Computed values

| Crystal | System | Method | Remark | Result |
|---|---|---|---|---|
| interstitial O atom in the vicinity of the a-SiO2/a-InGaZnO4 interface | 1.8 Å into the amorphous SiO2 from interface 1, bonded to 2 Si at charge +2, bonded to 2 Si at charge -2 | HSE06 | one site in one model; this method missed its lab check | transition level above valence band of amorphous InGaZnO4 (0/-2) 2.22 eV; transition level below conduction band of amorphous InGaZnO4 (0/-2) 0.40 eV; transition level above valence band of amorphous SiO2 (0/-2) 2.72 eV; transition level below conduction band of amorphous SiO2 (0/-2) 4.75 eV |
| an O vacancy with added N near the interface of amorphous Al2O3 on amorphous InGaZnO4 | 2.0 Å into the amorphous Al2O3 from interface 2 | TASK | one site in one model; a metastable level in HSE06; the glass itself may hold the carrier; the same calculation in HSE06 missed its lab check | transition level above valence band of amorphous InGaZnO4 (+2/+1) 0.39 eV |